First-principles data

Crystal; Space group; Case; Method; Remark; Result
(001) silicon with Hf₀.₅Zr₀.₅O₂ over an interlayer of SiO₂; -; "Si atom (bonded to 1 O at 1.59 Å and 2 Si at 2.28 to 2.30 Å; 0.0 Å from the defect's centre; 1.0 Å into the Si from the Si/SiO2 interface at the channel's lower face) at a Si dangling bond (backed by two Si and one O) (charge +1; 1.0 Å into the Si from the Si/SiO2 interface at the channel's lower face) in a stack"; HSE; one small model of the interface; intrinsic-atomic-orbital (IAO) charge of Si (ground state) 0.85 e
reactant complex of the gas-phase abstraction MoCp2Cl2 + SiH3 → MoCp2Cl + SiH3Cl; -; spin-1/2 state; PW6B95-D3(BJ)//ωB97X-D3(BJ); not checked against measurements; enthalpy at 298 K relative to the separated reactants -16.4 kJ/mol
non-defect Zn-O bond near the interface of a-InGaZn₄O₇ covered by a-HfO₂; -; 1.9 Å into the amorphous InGaZn4O7 from interface 2, total charge 0, reaction: Zn-O + H2O → Zn-OH + H-O; RPBE; "one path at one site in one model; the top is that of the reactants' approach, before the bond breaks; not checked against measurements"; energy of the transition state relative to the neutral site alone and H2O in the gas 1.31 eV
H2C2O4-mediated scission of the Ti–O bond of the TiO₂ cluster model Ti(OH)₃-OTi(OH)₃ in water; -; pathway with the entering group first bound to the metal, at 1 M etchant with 3 more explicit waters; ωB97M-V/SMD//B3LYP-D4; "this method missed its lab check; includes the metal's uptake of water; the metal may hold too few waters; forms with a further bridge, which can be much lower, were left out"; "Gibbs energy of the reactant complex relative to the separated reactants (25 °C) -18.3 kJ/mol; Gibbs energy of the first transition state relative to the separated reactants (Ti-O forms, 25 °C) 7.4 kJ/mol; Gibbs energy of the first intermediate relative to the separated reactants (with the bond whole and a new group other than water on the metal, 25 °C) -34.4 kJ/mol; Gibbs energy of the second intermediate relative to the separated reactants (with the bond whole and a new group other than water on the metal, 25 °C) -80.8 kJ/mol; Gibbs energy of the third transition state relative to the separated reactants (Ti-O breaks, 25 °C) -29.8 kJ/mol; Gibbs energy of the product complex relative to the separated reactants (25 °C) -54.7 kJ/mol"
NiAl; Pm-3m; in compression along [100], other stresses relaxed; RPBE; past the first instability in r2SCAN; true compressive stress (at 10% compressive strain) 17.0 GPa
wurtzite ZnO(10-10), hydroxylated with 3.0 nm⁻² terminal OH, 3.0 nm⁻² bridging OH and 3.0 nm⁻² H₂O; -; reaction O-H* + GaMe3 → O-GaMe2* + CH4 (first ligand exchange), surface cell area 1.34 nm²; transition-state theory on r2SCAN+rVV10; this method missed its lab check on barriers; log10 of the rate constant of crossing the barrier in s⁻¹ (from the adsorbed state, 400 °C) 8.5
O vacancy with 2 N in place of 2 O beside it near the interface of orthorhombic Hf0.5Zr0.5O2(100) on amorphous Al2O3; -; d_int = 0.0 Å (in a-Al₂O₃, from interface #1); TASK; "one site in one model; involves a charge at which two N have bonded as N2 or its anion; includes a wider rearrangement of the stack; the same calculation in HSE06 missed its lab check"; transition level above valence band of orthorhombic Hf0.5Zr0.5O2 (+4/+2) 1.71 eV
β-Si₃N₄(0001) surface terminated with 6.0 NH₂ and 6.0 NH per nm²; -; band of the rock of BH2 bonded to B and N (one mode per cell) at the reacting site after the step N-H* + B2H6 → N-B2H5* + H2, 1.5 nm² supercell; GGA-PBEsol; "not checked against measurements; the product may have lower forms; rough, from few k-points"; infrared intensity (per cell, summed over both in-plane directions) 74 km/mol